{"formula": "Si–O bond scission in aqueous Si(OSiH₃)F₂-OSiH₃, a molecular model of SiO₂, by H2O with the aid of H₃PO₄", "case": "1 M etchant, 3 more waters treated explicitly, associative channel", "xc": "ωB97M-V/SMD//B3LYP-D4", "remark": "this method missed its lab check", "ΔG‡ for H transfer via TS3 measured from the separated reactants at 25 °C [kJ/mol]": 45.9, "Gibbs energy of the third reaction intermediate (adduct) minus the summed Gibbs energies of the individual reactants at 25 °C [kJ/mol]": 43.2}
{"formula": "wurtzite GaN", "sg": "P63mc", "case": "Al on Ga's site next to Li on Ga's site, net spin 1 μB at charge -1 and 0 μB at charge -2", "xc": "r2SCAN meta-GGA", "remark": "such values missed their lab check", "ħΩ (charge -1, -1/-2 configuration coordinate) [meV]": 30, "structural relaxation energy of the q = -2 state from the atomic positions of the q = -1 state [eV]": 0.58, "HR factor, q = -2, starting at the q = -1 geometry": 11, "ħΩ (charge -2, -1/-2 configuration coordinate) [meV]": 45, "luminescence band width at 0 K for capture of an electron by the defect with charge -1 [eV]": 0.45}
{"formula": "uncovered (110) face of molybdenum", "case": "band of the rock of CH3 bonded to In (2 modes per cell) at the reacting site after the step InMe3 → InMe2* + Me*, 1.1 nm² supercell", "xc": "rev-vdW-DF2", "remark": "not checked against measurements; the product may have lower forms", "per-cell infrared absorption intensity for light polarized normal to the surface [km/mol]": 0.6}
{"formula": "c-BN", "case": "Cl at the N position (ClN), neutral defects at 1e20 cm⁻³", "xc": "r2SCAN + T-matrix and Boltzmann transport", "remark": "this method missed its lab check", "avg. phonon-defect relaxation rate 1/τ_def (f = 3 THz) [ns⁻¹]": 0.26, "avg. phonon-defect relaxation rate 1/τ_def (f = 4 THz) [ns⁻¹]": 0.88, "avg. phonon-defect relaxation rate 1/τ_def (f = 6 THz) [ns⁻¹]": 5.6, "avg. phonon-defect relaxation rate 1/τ_def (f = 8 THz) [ns⁻¹]": 27, "avg. phonon-defect relaxation rate 1/τ_def (f = 12 THz) [ns⁻¹]": 330, "avg. phonon-defect relaxation rate 1/τ_def (f = 16 THz) [ns⁻¹]": 200}
{"formula": "fluorite CaF₂", "case": "interstitial N (Nᵢ) diffusion, path: the lowest for long-range travel, charge +1", "xc": "DFT (PBEsol)", "remark": "the supercell may bias an open shell's anisotropy; not checked against measurements", "lowest eigenvalue of the saddle-point elastic dipole tensor relative to the orientation-averaged ground state (positive for lattice expansion) [eV]": -2.8, "intermediate principal value of the saddle-point elastic dipole tensor relative to the orientation-averaged ground state (positive = expansive) [eV]": 1.1, "largest eigenvalue of ΔPij = Pij(saddle) − ⟨Pij(ground state)⟩ averaged over orientations (positive for lattice expansion) [eV]": 1.1}
{"formula": "vapor-phase conversion of ScBr₃ and SiH₂Cl₂ into ScHBr₂ and SiHBrCl₂ by exchange of ligands", "xc": "transition-state theory with Eckart tunneling on ωB97M-V//ωB97X-D3(BJ)", "remark": "not checked against measurements; in ωB97M-V at 300 °C it's limited by the products' separation, so only an upper bound", "common logarithm of the limiting high-pressure reaction probability per collision at 100 °C": -16.7, "common logarithm of the limiting high-pressure reaction probability per collision at 200 °C": -12.9, "common logarithm of the limiting high-pressure reaction probability per collision at 300 °C": -10.5, "common logarithm of the limiting high-pressure reaction probability per collision at 400 °C": -9.5}
{"formula": "α-cristobalite SiO2(101) with 4.9 single silanols per nm²", "case": "reaction O-Ta(NtBu)(NEtMe)2* + H2O → O-Ta(NtBu)(NEtMe)(OH)* + HNEtMe (co-reactant's ligand exchange; following O-H* + Ta(NtBu)(NEtMe)3 → O-Ta(NtBu)(NEtMe)2* + HNEtMe; the grafted Ta is bonded to one O of the surface), 1.63 nm² cell", "xc": "transition-state theory on RPBE//r2SCAN+rVV10", "remark": "r2SCAN+rVV10 missed its lab check on barriers; a higher saddle may lie on the way; a lower path may exist; the reference surface relaxed to a lower form", "lg(r/s⁻¹) per vacant site for reaction from the gas phase at 100 °C and 1 Torr": -4.3, "lg(r/s⁻¹) per vacant site for reaction from the gas phase at 200 °C and 1 Torr": -3.3, "lg(r/s⁻¹) per vacant site for reaction from the gas phase at 300 °C and 1 Torr": -2.6, "lg(r/s⁻¹) per vacant site for reaction from the gas phase at 400 °C and 1 Torr": -2.1, "log10(k/s⁻¹) from the adsorbed state at 100 °C": 4.3, "log10(k/s⁻¹) from the adsorbed state at 200 °C": 5.8}
{"formula": "amorphous InGaZnO4 (cooled at 3 K/ps)", "case": "O atom (neighbours Zn at 1.99 Å (which has 4 O), In at 2.04 Å (4 O), In at 2.10 Å (5 O); 2.31 Å from the defect) at an O vacancy (charge +2; the missing O was bonded to 2 In, 1 Ga and 1 Zn; nearest metals In at 2.3 Å, Zn at 2.4 Å, In at 2.4 Å, Ga at 2.7 Å and Zn at 3.2 Å)", "xc": "r2SCAN with half a core hole", "remark": "such values missed their lab check; a learned potential made the glass", "chemical shift of the O K absorption edge onset vs. the same atom with the defect absent [eV]": -0.89, "centre-of-gravity shift of the O K-edge absorption spectrum with respect to the same atom in the defect-free cell [eV]": -0.27}
{"formula": "Si₂Zr", "sg": "Cmcm", "case": "Ta at the Si position (TaSi), lowest-energy inequivalent site, rich limits bounded by the elemental phases or spontaneous vacancy formation, competing compounds not considered", "xc": "RPBE on r2SCAN geometries", "remark": "not checked against measurements", "Ta impurity formation energy in the Zr-rich limit, referenced to bulk Ta [eV]": 0.78, "Ta impurity formation energy in the Si-rich limit, referenced to bulk Ta [eV]": 1.61}
{"formula": "monoclinic HfO2", "sg": "P21/c", "case": "Ta on Hf's site next to interstitial N, charge -3, spin 1/2, about C1 symmetry, nucleus: Ta with 6 O at 1.98 to 2.33 Å and 1 N at 2.10 Å, part of the defect and with the most spin", "xc": "r2SCAN on HSE06 geometries", "remark": "transition-metal guests' couplings missed their lab check; the orbital term is left out, and may be large; the isotropic part lacks core polarization; in a test radical the isotropic part was over 25% off the all-electron value", "dipolar hyperfine coupling constant of ¹⁸¹Ta (T in A∥ = a_iso + 2T) [MHz]": 43.9}
{"formula": "Si₄₄O₆₆ model of amorphous SiOₓ with x = 1.5", "case": "reaction Si-Si + HCl → Si-Cl + H-Si of one molecule with one Si-Si bond, one 2.42-Å bond chosen because its product lies low, the Si under attack bonded to 2 O and 2 Si, the departing Si to 2 O and 2 Si at 102°, 111° and 117° to that bond", "xc": "PBE0-D3(BJ) on r2SCAN+rVV10 geometries", "remark": "the same calculation in r2SCAN+rVV10 missed its lab check on reaction energies; the glass is a bond-switching model", "energy of reaction from the separated gas molecule and glass, negative when energetically favored [eV]": -1.06}
{"formula": "β-N₄Si₃", "sg": "P6₃/m", "case": "Si–Ti defect pair (SiN–TiSi), charge +3, spin 1, on the N site with 3 Si at a mean 1.74 Å, about Cs symmetry, nucleus: Si with 4 N at 1.70 to 1.79 Å, 3.13 Å from the atom with the most spin, mean of 2 alike", "xc": "HSE06 hybrid DFT", "remark": "the isotropic part lacks core polarization", "eigenvalue of A(²⁹Si) closest to zero [MHz]": -1.58, "intermediate-magnitude principal value of the ²⁹Si hyperfine tensor [MHz]": -1.60, "²⁹Si A-tensor eigenvalue of greatest magnitude [MHz]": -2.93}
{"formula": "clean Ta(110) single-crystal surface", "case": "ordered monolayer of the alkyne C12H5F17 (R-C≡CH → RCC* + ½ H2, R = 1H,1H,2H,2H-perfluorodecyl), 2.61 molecules/nm², 1 per cell", "xc": "BEEF-vdW on rev-vdW-DF2 geometries", "remark": "not checked against measurements", "SAM formation energy per molecule vs the unfunctionalized surface and gas-phase precursor (negative if exothermic) [eV]": -4.31, "Φ_bare [eV]": 5.01}
{"formula": "B-doped InGaZnO₄ (R3m, 11.1% of Ga sites substituted, 1.4×10²¹ cm⁻³)", "case": "ordered uncharged dopants of point symmetry m, crystal with separate gallium and zinc layers, r2SCAN-optimized lattice of the undoped material, spin-orbit effects ignored", "xc": "TASK on r2SCAN geometries", "remark": "not checked against measurements; another form is close in energy, and other methods may prefer it", "CBM shift upon doping, with host-core alignment [eV]": -0.048, "conduction-band-edge spectral weight after doping [%]": 92, "proportion of the CBM wavefunction residing on B [%]": 1.0}
{"formula": "amorphous ternary oxide containing indium and gallium in a mole ratio of 1 to 1", "case": "O atom (bonded to 3 Ga; 2.66 Å from the defect) at an O vacancy (charge +2; the missing O was bonded to 1 In and 2 Ga; nearest metals In at 2.4 Å, Ga at 2.9 Å, In at 3.3 Å, Ga at 3.4 Å and Ga at 3.5 Å)", "xc": "r2SCAN meta-GGA", "remark": "not checked against measurements; a learned potential made the glass; includes a lasting rearrangement of the glass; without the cell's charged background, about 0.2 eV higher per unit of positive charge; with the core hole its sign may differ", "initial-state ΔBE(O 1s) vs. the O mean in the defect-free film [eV]": 0.92, "O 1s binding energy shift without final-state effects, relative to the same atom in the absence of the defect [eV]": -0.06}
{"formula": "a shorted capacitor of polar (Pca21) Hf0.5Zr0.5O2 (111) between Rh(111) electrodes", "case": "6 cation planes thick, ordered alloy, fcc Rh strained to fit the film, abrupt single-domain model, polarization counted from cubic fluorite, with 1/2 O removed for each outermost cation at its top interface, polarized away from the top interface, planes counted from the interface that the polarization points away from", "xc": "r2SCAN+rVV10", "remark": "not checked against measurements", "DOS at the Fermi level in cation layer 1 [per eV per cation]": 0.094, "DOS at the Fermi level in cation layer 2 [per eV per cation]": 0.0047, "DOS at the Fermi level in cation layer 3 [per eV per cation]": 0.00025, "DOS at the Fermi level in cation layer 4 [per eV per cation]": 0.00026, "DOS at the Fermi level in cation layer 5 [per eV per cation]": 0.0045, "DOS at the Fermi level in cation layer 6 [per eV per cation]": 0.083}
{"formula": "reaction Hf(NH2)(Cp)* → HfCp(NH)* + H* on Hf/N-terminated HfN(100)", "xc": "rev-vdW-DF2", "remark": "the barrier may be too low, as DFT didn't follow the whole path", "stretched N-H bond length in the TS geometry (bond breaking) [Å]": 1.40, "ν_imag of the transition state (magnitude, slab frozen) [1/cm]": 1322, "transition-state net Bader charge of the adsorbate [e]": -0.30, "ZPE correction to the forward barrier [eV]": -0.15}
{"formula": "CSi", "sg": "P6₃mc", "case": "interstitial Ni atom at the C-type core of the Frank partial of vacancy character, 4H polytype, b = 1/4[0001], ξ along ⟨11-20⟩, faulted (0001) plane, lowest-energy core among those searched, 12.3 Å line length per defect", "xc": "HSE06 on r2SCAN geometries", "remark": "not checked against measurements", "stable q (core site, EF − EV = Eg/2) [e]": 0.00, "most stable charge state in the bulk with the Fermi level at mid-gap [e]": 0.00, "Fermi level above the bulk VBM at which the defect at the core changes between charge states +2 and +1 [eV]": 0.81, "Fermi level above the bulk VBM at which the defect at the core changes between charge states +1 and 0 [eV]": 1.52, "Fermi level above the bulk VBM at which the defect in the bulk changes between charge states +2 and +1 [eV]": 0.38, "Fermi level above the bulk VBM at which the defect in the bulk changes between charge states +1 and 0 [eV]": 0.70}
{"formula": "interstitial O near the monoclinic HfO₂(001)/amorphous SiO₂ interface", "case": "site in a-SiO₂ at 5.4 Å from interface no. 2, coordinated by 2 Si in the 0 state and by 2 Si in the -2 state", "xc": "HSE06 hybrid DFT", "remark": "one site in one model; the defect moves or rebonds away from this site", "spin-only total magnetic moment of the supercell, charge state -2 [μ_B]": 0.00, "nearest-neighbour distance of the O atom (O–Si), q = -2 [Å]": 1.594, "intrinsic atomic orbital (IAO) partial charge of O in charge state -2 [e]": -0.93}
{"formula": "aqueous cleavage of the Si-O bond of Si(OSi(OH)3)F2-OSi(OH)3 (a cluster model of SiO2) by acid hydrolysis with H3O⁺", "case": "1 M etchant, 3 more waters treated explicitly, associative channel", "xc": "ωB97M-V/C-PCM//B3LYP-D4", "remark": "this method missed its lab check; probably too high, as the hydronium must stay beside the bond", "Δ‡G at 25 °C (greatest increase from the reactants or any preceding local minimum) [kJ/mol]": 84.6, "log10 of the Eyring rate constant per bond (s⁻¹) at 25 °C and 1 M etchant": -2.0}
{"formula": "NH₃-mediated aqueous Si–O bond hydrolysis in the Si(NH₂)₂(OH)-OSiH₃ cluster model of SiO_xN_y", "case": "1 M etchant, 3 more waters treated explicitly, associative channel", "xc": "PBE0-D3(BJ)/SMD//B3LYP-D4", "remark": "this method missed its lab check", "free energy of the pre-reaction complex with respect to the isolated reactants at 25 °C [kJ/mol]": 14.8, "Gibbs energy of activation for TS1 measured from the separated reactants (Si-O formation and H transfer, 25 °C) [kJ/mol]": 50.1, "ΔG(INT1, adduct) at 25 °C relative to separated reactants [kJ/mol]": 8.8, "Gibbs energy ΔG of transition state 2 (transfer of hydrogen) relative to the infinitely separated reactants at 25 °C [kJ/mol]": 20.3, "free energy of intermediate 2 (an adduct) with respect to the isolated reactants at 25 °C [kJ/mol]": -16.4, "G_rel of the 3rd TS (2 H transfers, T = 25 °C, separated reactants as reference) [kJ/mol]": 22.8}
{"formula": "amorphous In-Ga-Zn oxide (In:Ga:Zn = 1:2:1)", "case": "O atom (bonded to 3 In and 1 Zn; 3.49 Å from the defect) at interstitial H (charge +1; as a hydroxyl; nearest metals In at 2.6 Å, Zn at 2.7 Å, In at 2.8 Å, Zn at 2.9 Å and In at 3.0 Å)", "xc": "r2SCAN meta-GGA", "remark": "such values missed their lab check; a learned potential made the glass", "¹⁷O quadrupolar coupling constant C_Q [MHz]": 4.00, "electric-field-gradient (EFG) asymmetry η": 0.42}
{"formula": "uncovered (111) face of platinum", "case": "O atom (in C4H10AlO; bonded to C and Al, and to Pt of the surface) of the adsorbed product of the step AlMe2(OiPr) → AlMe(OiPr)* + Me*, adsorbate coverage of 0.94 per nm²", "xc": "RPBE ΔSCF on r2SCAN+rVV10 geometries", "remark": "not checked against measurements; the program warned about the relaxation's electronic state; the product may have lower forms", "core-level O 1s binding-energy shift (relative to O bonded to C and Al in gaseous AlMe2(OiPr), after adding the adsorbate-free surface's work function) [eV]": -0.62}
{"formula": "CH4 adsorbed on Si-terminated C54-TiSi2(111) precovered with 10.3 CH3 per nm²", "case": "1.36 nm² cell", "xc": "r2SCAN+rVV10//rev-vdW-DF2", "remark": "the same calculation in rev-vdW-DF2 missed its lab check on clean surfaces; the surface itself rearranges; the layer rearranges into a lower form than its reference; the layer has a lower arrangement that the search missed; may include a further rebuilding of the surface", "E_ads (negative if bound) [eV]": -0.15, "ΔΔE_ads vs. clean surface (positive = weaker binding) [eV]": -0.02}
{"formula": "bare (110)-oriented surface of rutile-structured TiO₂", "case": "Cl atom (bonded to Ti of the surface) of reacted MoO2Cl2 (split into ClMoO2 (on O and Ti) and Cl (on Ti)), adsorbate coverage of 0.87 per nm²", "xc": "r2SCAN ΔSCF on r2SCAN+rVV10 geometries", "remark": "its lab check passed, but had no case like this; other products may be lower", "Cl 2p3/2 binding energy (referenced to the vacuum level of the adsorbate-free surface, calibrated to one measured line) [eV]": 203.92}
{"formula": "elementary step C₂H₂* → CHC* + H* on RuSi(110) (CsCl structure, Ru/Si termination) precovered with 14.4 Si nm⁻²", "case": "0.97 nm² surface supercell", "xc": "r2SCAN+rVV10//rev-vdW-DF2", "remark": "the same calculation in rev-vdW-DF2 missed its lab check on clean surfaces' barriers; the surface itself rearranges; an adsorbed state may be short-lived; the barrier may be too high, as the path starts above the reactants' lowest state; the barrier may be too low, as DFT didn't follow the whole path", "transition-state energy relative to the adsorbed reactant [eV]": 1.96}
{"formula": "AlOs", "sg": "Pm3̄m", "case": "Ag diffusion by exchange with a vacancy, substituting for Al, as a complex with a vacant Al site", "xc": "r2SCAN meta-GGA", "remark": "not checked against measurements; in the lowest pair an atom of Os has filled the Al vacancy and left its own site empty", "solute–vacancy binding enthalpy at 0 K (positive when the pair is bound) [eV]": 0.63}
{"formula": "bixbyite In₂O₃", "case": "Mg–N defect pair (MgIn–NO), charge +2, spin 1, on the In site with 6 O at a mean 2.19 Å, about C1 symmetry, nucleus: O with 4 In at 2.16 to 2.23 Å, 2.84 Å from the atom with the most spin", "xc": "r2SCAN on HSE06 geometries", "remark": "in a test radical the isotropic part was over 25% off the all-electron value", "isotropic ¹⁷O hyperfine constant A_iso [MHz]": -4.99, "¹⁷O anisotropic HFCC A_aniso (A∥ = A_iso + 2A_aniso) [MHz]": -2.08}
{"formula": "bare Cu(111)", "case": "Ti atom (in C4H12N2Ti; bonded to 2 N, and to 4 Cu of the surface) of the adsorbed product of the step Ti(NMe2)3* → Ti(NMe2)2* + NMe2* (earlier: Ti(NMe2)4 dissociates at its bond to NMe2), coverage 1.14 per nm²", "xc": "r2SCAN on r2SCAN+rVV10 geometries", "remark": "the product may have lower forms", "ground-state QTAIM charge of Ti [e]": 1.70, "atoms-in-molecules (AIM) charge on Ti with the core vacancy present and its charge counted [e]": 1.29, "Bader electron gain ΔN of the adsorbate in response to core ionization (overestimates the transferred charge)": 1.21}
{"formula": "adsorbed TiBr₄ on the aluminum-terminated (110) surface of Al₃Ti already bearing 7.1 CH₃ per square nanometer", "case": "1.4 nm² surface supercell", "xc": "RPBE//rev-vdW-DF2", "remark": "the same calculation in rev-vdW-DF2 missed its lab check on clean surfaces; an adsorbed state may be short-lived; the program warned about an electronic state; the layer has a lower arrangement that the search missed; the search may have missed a lower arrangement of the layer; the layer is metastable; it binds differently on the clean surface", "ΔΔE_ads vs. clean surface (positive = weaker binding) [eV]": 1.22}
{"formula": "gas-phase TS for protolytic formation of Ta(CH₃O)₃(NH₂)₂ from Ta(CH₃O)₄(NH₂) and NH₃ with release of CH₃OH", "case": "on the singlet surface", "xc": "ωB97X-D3(BJ)", "absolute value of the imaginary frequency [1/cm]": 866, "overall charge on the first reactant's atoms by Hirshfeld (stockholder) partitioning [e]": -0.01}
{"formula": "a shorted capacitor of polar (Pca21) Hf0.5Zr0.5O2 (001) between W(110) electrodes", "case": "8 cation planes thick, ordered alloy, bcc W strained to fit the film, abrupt single-domain model, polarization counted from cubic fluorite, with Hf in place of all the outermost cations at its top interface, polarized away from the top interface", "xc": "PBEsol on r2SCAN+rVV10 geometries", "remark": "not checked against measurements", "electron barrier shift ΔΦe at the upper interface (nonstoichiometric minus stoichiometric) [eV]": -0.07}